1. 6-atom Co cluster on bare CoSi2(111), ending in a Si-Co-Si trilayer, minimum-energy surface-parallel geometry: r2SCAN+rVV10 (remark: the flat form isn't level) shortest Co-Co bond length in the cluster 2.38 Å, d_min(Si_surf) 2.24 Å, overall charge state of the cluster from Bader charge analysis -0.64 e, Σm_Hirshfeld over the cluster atoms (spin only) 8.9 μB, cluster–support adhesion energy, E_adh (gas-phase cluster fixed in the adsorbed geometry as reference, positive for binding) 19.96 eV